We ran PBE on CdMg₃SeTeS₂ (Pmm2) (remark: doubtful: it includes the strain energy of another functional's geometry) and found that its E_mix (ref. CdMg₃SeTe₃ and CdMg₃SeS₃, both Pmm2) is 35.48 meV atom⁻¹.